First-principles data

When a surface W atom (bonded to H and 10 W; level with the adsorbate-free surface's top heavy atom; one of 3 alike) beside reacted SiH2 (split into Si (on W) and 2 × H (on W)) on bare W(110) (coverage 0.88 per nm²) is calculated with PBEsol ΔSCF on r²SCAN+rVV10 geometries (remark: its lab check passed, but had no case like this; other products may be lower), the W 4f7/2 core-level binding energy (CLBE, Fermi-level reference, aligned to one measured peak) is 31.18 eV and the tungsten 4f7/2 core-electron binding energy shift (ΔCEBE) from the same level in the substrate is -0.21 eV.